Simulation summary

PBE0 predicts that Ga$_3$AlTe$_3$Se (No. 8) has a computed direct gap E$_g$,dir of 2.141 eV.
MACE-MPA-0 (machine-learned potential) gives BaCaSn$_{2}$O$_{6}$ (P4/mmm, tetragonal) (remark: without LO-TO splitting) a highest phonon wavenumber at q = 0 (without LO–TO splitting) of 746 cm^-1.
DFT (PBEsol) gives InPd$_3$NiSc (No. 160) a crystallographic density D$_x$ of 9.378 g/cm^3, an average distance from each atom to its closest neighbor of 2.638 Å, a unit-cell parameter a of 5.243 Å, a lattice parameter c of 12.00 Å and an average Sc-site bond length (16 nearest neighbors) of 3.041 Å.
DFT-LDA gives CdCuNaS$_2$ (No. 156) (under an applied pressure of 4.5 GPa) (remark: doubtful: the gap is so narrow that the bands may be inverted) an electron effective mass m* of 0.10 m₀.